Within r2SCAN ΔSCF on r2SCAN+rVV10 geometries, a Ge atom (bonded to 4 O, and to Cu of the surface) of intact adsorbed Ge(OMe)4 on clean (111) surface of copper (surface concentration Γ = 1.14 nm⁻²) (remark: not checked against measurements; a 3p hole stands in for the 3d one; at best metastable, as a reacted form is lower) is found to have a core-level Ge 3d5/2 binding-energy shift (relative to Ge bonded to 4 O in gaseous Ge(OMe)4, after adding the adsorbate-free surface's work function) of -2.83 eV, an initial-state part of the Ge 3d5/2 shift (relative to Ge bonded to 4 O in gaseous Ge(OMe)4, after adding the adsorbate-free surface's work function) of 0.01 eV and a final-state (screening) part of the Ge 3d5/2 shift (relative to Ge bonded to 4 O in gaseous Ge(OMe)4, after adding the adsorbate-free surface's work function) of -2.84 eV. Within r2SCAN + T-matrix and Boltzmann transport, Cr_Al in wurtzite aluminum nitride [No. 186] (charge state -1, 4 unpaired electrons, free-carrier scattering neglected, defect concentration 1 × 10²⁰ cm⁻³, directionally averaged) (remark: this method missed its lab check on dopants that give free carriers; the defect's scattering is probably a little low; leaves out scattering by the defect's spin or reorientation) is found to have a lattice thermal conductivity at 300 K (with only the defect's force-constant change) of 151 W/(m K). Within r2SCAN meta-GGA, an O atom (bonded to 1 Ga and 3 Zn; 2.64 Å from the defect) at an O vacancy holding one H (charge +1; as H on metal; the missing O was bonded to 2 In and 2 Zn; nearest metals Zn at 1.9 Å, Zn at 2.0 Å, In at 2.2 Å, In at 2.4 Å and Ga at 3.3 Å) in amorphous In-Ga-Zn oxide (In:Ga:Zn = 5:1:3) (remark: such values missed their lab check; a learned potential made the glass) is found to have a quadrupole coupling C_Q of ¹⁷O of 3.17 MHz and a field-gradient asymmetry η of 0.46. A Co atom (in C11H10Co2O5; bonded to 5 C and Co) of the adsorbed product of the step CCTBA → CO* + C11H10Co2O5* (CCTBA dissociates at its Co-C bond) on bare Ir(111) (coverage 0.98 per nm²) was studied in r2SCAN on r2SCAN+rVV10 geometries (remark: the product may have lower forms), where its Bader charge of Co (ground state) equals 0.57 e. the reaction Rh(cyclo[CH2CHCHCHCHCH])(MeCp)* → Rh(MeCp)* + cyclo[CH2CHCHCHCHCH]* on Rh(111) was studied in harmonic transition-state theory on optB88-vdW//rev-vdW-DF2 (remark: the same calculation in rev-vdW-DF2 missed its lab check on barriers; an adsorbate's ring lies on the surface, and has nearly left its metal; the barrier may be too low, as DFT didn't follow the whole path; the barrier may be far too high, as the path may not begin at the reactant's lowest pose), where its log10 of the forward rate constant in s⁻¹ (200 °C) equals 5.9, its log10 of the forward rate constant in s⁻¹ (300 °C) equals 7.1 and its log10 of the forward rate constant in s⁻¹ (400 °C) equals 8.0. gaseous ZnHEt (name: ethylhydridozinc) was studied in G0W0@ωB97X-D3(BJ)//ωB97X-D3(BJ), where its binding energy of occupied level 1 (counted from the highest, with levels of like energy grouped) equals 9.5 eV. an extra O atom in amorphous W2N (mean over cells, most stable site half filled in equilibrium with ideal triplet O2 gas) was studied in PBEsol on rescaled r2SCAN geometries (remark: not checked against measurements; a site's energy may be too low, if the glass itself settled; a cell of the glass isn't fully settled; a most stable site has a host atom moved to another place, and a lower one may have been missed; the glass itself settled at a site, which makes this unsure; a learned potential made the glass), where its log10 of the gas pressure in bar (25 °C) equals -107.3, its log10 of the gas pressure in bar (100 °C) equals -83.8 and its log10 of the gas pressure in bar (400 °C) equals -42.4. An N atom (in C4H12N2Ti; bonded to 2 C and Ti) of the adsorbed product of the step Ti(NMe2)3* → Ti(NMe2)2* + NMe2* (earlier: Ti(NMe2)4 dissociates at its bond to NMe2) on clean (110) surface of tungsten (surface concentration Γ = 0.88 nm⁻²) was studied in r2SCAN ΔSCF on r2SCAN+rVV10 geometries (remark: its lab check passed, but had no case like this; the product may have lower forms; the hole is probably overscreened in this small cell), where its core-level N 1s binding energy (from the Fermi level, calibrated to one measured line) equals 397.74 eV. Within HISS, B on Si's site near the interface of SiO2 on the polar faces of 4H-SiC (3.7 Å into the 4H-SiC from interface 1, the Si face, (0001), of 4H-SiC against SiO2) (remark: one site in one model; shallow levels aren't counted) is found to have a stable charge with the Fermi level at the VBM of 4H-SiC of 0.00 e and a stable charge with the Fermi level at the CBM of 4H-SiC of -1 e. Within r2SCAN+rVV10, zinc blende AlN with Mg on 12.5% of the cation sites and W on 4.17% of the cation sites (stress-free, one quasi-random Al40Mg6W2N48 cell) is found to have an effective coordination number of N of 3.8 and a mean bond length of N of 1.904 Å. Within r2SCAN+rVV10, one Ar atom in a-La2Si2O7 (solute at rest in its lowest-energy site in one amorphous cell, centred 2.22 Å from the nearest atom of the solute-free host, minimum solute–host separation r(Ar–O) = 2.84 Å) (remark: a learned potential made the glass; bonds of the glass change) is found to have a harmonic wavenumber of the guest with the glass held still (highest mode) of 170 cm-1, a harmonic wavenumber of the guest with the glass held still (2nd highest mode) of 140 cm-1 and a harmonic wavenumber of the guest with the glass held still (3rd highest mode) of 60 cm-1. the gas-phase dissociation MoCl5(thf)⁻ → MoCl5⁻ + THF (thf: tetrahydrofuran) was studied in ωB97M-V//ωB97X-D3(BJ) (remark: not checked against measurements; far from the other functionals), where its dissociation energy at 0 K equals 0.57 eV. Cl diffusion along the Σ7 (321)[-111] symmetric tilt grain boundary in bcc Mo was studied in r2SCAN meta-GGA (remark: this method missed its lab check), where its energy of the substitutional Cl above the most stable state of Cl there equals 0.25 eV, its energy of the pair of substitutional Cl and a vacancy on Mo sites above the most stable state of Cl there equals 0.85 eV and its energy of the Cl interstitial or interstitialcy above the most stable state of Cl there equals 0.00 eV. Within HSE06+D3(BJ)//r2SCAN+rVV10, one Pd adatom on the clean monoclinic ZrO2(-111) surface (remark: the same calculation in r2SCAN+rVV10 missed its lab check on metal adatoms) is found to have an adsorption energy from the free atom (negative if bound) of -1.916 eV. Within LC-ωPBE-D3(BJ)/SMD//B3LYP-D4, the aqueous cleavage of the Si-H bond of Si(SiH3)2(OH)-H (a cluster model of silicon) by water (helped by H3PO4) (3 further explicit waters, etchant at 1 mol/L, associative path) (remark: this method missed its lab check) is found to have a Gibbs energy of the reactant complex relative to the separated reactants (25 °C) of 12.9 kJ/mol, a Gibbs energy of the first transition state relative to the separated reactants (Si-O forms and 2 H transfers, 25 °C) of 97.1 kJ/mol, a Gibbs energy of the first intermediate relative to the separated reactants (adduct, 25 °C) of 89.4 kJ/mol, a Gibbs energy of the second intermediate relative to the separated reactants (adduct, 25 °C) of 104.0 kJ/mol, a Gibbs energy of the third transition state relative to the separated reactants (Si-H breaks and H transfer, 25 °C) of 106.1 kJ/mol and a Gibbs energy of the product complex relative to the separated reactants (25 °C) of -50.8 kJ/mol. An O atom (bonded to 3 Ga; 3.41 Å from the defect) at interstitial H (charge -1; as H on metal; nearest metals Ga at 1.5 Å, In at 2.7 Å, Ga at 2.8 Å, Ga at 3.5 Å and Ga at 3.6 Å) in amorphous In-Ga-O with In:Ga = 1:2 was studied in r2SCAN meta-GGA (remark: not checked against measurements; a learned potential made the glass; usually not the lowest form at this charge; includes a lasting rearrangement of the glass; without the cell's charged background, about 0.2 eV higher per unit of positive charge; with the core hole its sign may differ), where its initial-state O 1s binding-energy shift (relative to its element's mean in the defect-free film) equals 0.38 eV and its initial-state O 1s binding-energy shift (relative to the same atom without the defect) equals 0.15 eV. Within DD-PBE0, H interstitial in amorphous In-Hf-O (In:Hf = 5:1) (structure 3, 155 atoms per cell) (remark: a learned potential made the glass; the activation energy is too high, to judge by measurements on In-Ga-Zn oxides) is found to have a long-range migration barrier from the deepest site (charge +1) of 1.26 eV. A nearest-neighbor F_i–P_N pair in wurtzite gallium(III) nitride [No. 186] (spin-polarized, total moment 0 μB at charge state +3 and 1 μB at charge state +2, not the lowest-energy structure but a metastable one at charge state +3) was studied in DD-r2SCAN (remark: it has rearranged away from the named sites; one charge is never the lowest (negative U); such values missed their lab check), where its relaxation energy (charge +3, from the geometry of charge +2) equals 0.55 eV, its Huang Rhys factor (charge +3, from the geometry of charge +2) equals 21, its effective phonon energy (charge +3, along the +3/+2 configuration coordinate) equals 21 meV, its relaxation energy (charge +2, from the geometry of charge +3) equals 0.71 eV, its Huang Rhys factor (charge +2, from the geometry of charge +3) equals 24 and its effective phonon energy (charge +2, along the +3/+2 configuration coordinate) equals 25 meV. The reaction CH3* + H* → CH4(g) (recombinative desorption) at two neighbouring rebonded atoms at a step's foot (Ge-CH3 and Ge-H) on (001)-oriented silicon with an otherwise bare 2×1 surface and rebonded SB step edges (4.73 nm² supercell) was studied in HSE06-D3(BJ)//r2SCAN+rVV10 (remark: not checked against measurements; a structure isn't fully relaxed; the steps were kept buckled, though a level form with spins is lower in some methods), where its reaction energy (to the adsorbed products, before desorption) equals 1.08 eV. Within r2SCAN meta-GGA, Mg_Sn in rutile stannic oxide (net magnetization 1 μB (q = -1), 0 μB (q = -2)) (remark: such values missed their lab check) is found to have an effective phonon energy (charge -1, along the -1/-2 configuration coordinate) of 33 meV, a relaxation energy (charge -2, from the geometry of charge -1) of 0.41 eV, a Huang Rhys factor (charge -2, from the geometry of charge -1) of 6.8, an effective phonon energy (charge -2, along the -1/-2 configuration coordinate) of 40 meV and an emission width at 0 K (electron capture at charge -1) of 0.39 eV. A Si atom (bonded to 4 Si at 2.35 to 2.62 Å; 2.1 Å from the defect's centre; 0.7 Å into the Si from the interface) at a Si vacancy (charge -2; 2.0 Å into the Si from the interface) in a stack of Si0.5Ge0.5 grown pseudomorphically on Si(001) was studied in r2SCAN ΔSCF on HSE06 geometries (remark: atoms' shifts narrowly missed their lab check; one small model of the interface; the frozen core made Si's shifts 12% too large in test molecules), where its core-level Si 2p binding-energy shift (relative to the same atom without the defect) equals -0.84 eV. Within r2SCAN meta-GGA, HfO2 (tetragonal, P42/nmc) with [La] = 12.5% of cation sites, compensating [V_O] = 3.12% of O sites and the dopants filling consecutive cation planes normal to the FE-phase b axis one by one (Hf28La4O62 supercell, cell shape and volume relaxed to zero stress) (remark: not checked against measurements; the tetragonal cell is distorted, and is tetragonal only on average) is found to have a mean optical permittivity of 4.68. Within rev-vdW-DF2, CHCHC adsorbed on Al/Cu-terminated η2-CuAl(001) (axes b < c < a) is found to have a net Bader charge on the adsorbate of -2.21 e, a work function change on adsorption (one adsorbate per 1.23 nm²) of 0.15 eV and a highest harmonic wavenumber of the adsorbate of 3031 cm-1. Within B3LYP-D4/C-PCM, the first transition state in the aqueous cleavage of the Si-C bond of SiF3-CH2NH2 (a cluster model of a low-k film, as made or after a plasma) by water (3 further explicit waters, in pure water, associative path; at this point: Si-O forms and H transfer) is found to have a Si-C distance (bond to the leaving group) of 1.872 Å, a magnitude of the imaginary frequency of 152 cm-1, a Si-O distance (forming bond) of 2.253 Å and an angle between the forming bond and the bond to the leaving group of 83 degrees. Within RPBE//rev-vdW-DF2, the dissociation of adsorbed TaBr5 into adsorbed TaBr4 and adsorbed Br on the Al-terminated (110) surface of Al3Ta precovered with 7.2 Br per nm² (supercell area of 1.4 nm²) (remark: the layer has a lower arrangement that the search missed; the surface itself rearranges; the layer rearranges into a higher form than its reference, and a lower one may exist; may include a further rebuilding of the surface; only an estimate, as no saddle converged) is found to have an energy of the transition state relative to the gas-phase reactant of 1.68 eV. Within HSE06 hybrid DFT, Gd_Hf in HfZrO4 (HZO) [No. 4] (alloy with ordered site occupancies) (remark: the host's gap may be too narrow; not checked against measurements; 4f levels left out) is found to have a transition level above valence band (+1/-1) of 0.85 eV and a transition level below conduction band (+1/-1) of 4.89 eV. Within r2SCAN meta-GGA, Cd diffusing interstitially in TiN (titanium mononitride) [No. 225] is found to have a Bader charge of Cd (in the lowest state) of 0.88 e, a magnetic moment of Cd (in the lowest state) of 0 μB, a relaxation volume (in the lowest state) of 28.4 Å³, a shortest Cd-N distance (in the lowest state) of 2.06 Å and a shortest Cd-Ti distance (in the lowest state) of 2.32 Å. A Cl atom (bonded to Sn; one of 2 alike) of intact adsorbed SnCl4 on adsorbate-free CoSi2(111) cut to expose an intact Si-Co-Si sandwich layer (surface concentration Γ = 0.91 nm⁻²) was studied in RPBE ΔSCF on r2SCAN+rVV10 geometries (remark: its lab check passed, but had no case like this; partly dissociated, with a bond stretched by over 18%; at best metastable, as a reacted form is lower), where its core-level Cl 2p3/2 binding energy (from the Fermi level, calibrated to one measured line) equals 198.04 eV. The etch step (*C)3Si• + PF5(g) → (*C)3SiF + PF4(g) (the dangling bond taking F from PF5) on 4H-SiC(0001), with one H on each top Si atom (0.98 nm² cell) was studied in r2SCAN+rVV10 (remark: on the hexagonally stacked one of this polytype's two terraces), where its highest occupied level of the slab (before the step, relative to vacuum) equals -5.37 eV, its lowest unoccupied level of the slab (before the step, relative to vacuum) equals -3.63 eV and its change in the cell's outward dipole (at the transition state, from the surface before the step) equals -0.32 e Å. polar orthorhombic (Pca21) Hf0.5Zr0.5O2 with Ca on 6.25% of the cation sites and compensating vacancies on 3.12% of the O sites ((001) thin film, in-plane biaxial strain -2%, one Hf15Zr15Ca2O62 quasirandom supercell, homogeneous ferroelectric switching with the path passing through the tetragonal polymorph) was studied in r2SCAN+rVV10 (remark: not checked against measurements; the tetragonal structure is distorted; the reversed state isn't stable), where its barrier to reach the tetragonal phase equals 33.1 meV per formula unit. Within r2SCAN+rVV10, the reaction Si-C + HBr → Si-Br + H-C of one molecule with one Si-C bond in Si32C16O48H32 supercell representing OSG (SiCOH) with one CH2 bridge per three oxygen bridges (attack at the Si of one SiO2C2 unit, 1.85 Å bond taken as typical, leaving C attached to 2 H and 2 Si at 109°, 109° and 110° to this bond) (remark: this method missed its lab check on reaction energies; the glass is a bond-switching model) is found to have a reaction energy (from the free gas and the empty glass, negative if favourable) of 0.37 eV. a regular O atom near the interface of SiO2 on Si0.75Ge0.25(001) strained to Si (0.2 Å into the Si0.75Ge0.25 from interface 2, total charge +1, reaction: H in a bond of the channel → H on the interface's O) was studied in HSE06 hybrid DFT (remark: one path at one site in one model; not checked against measurements), where its reaction energy (final less initial state) equals -0.06 eV.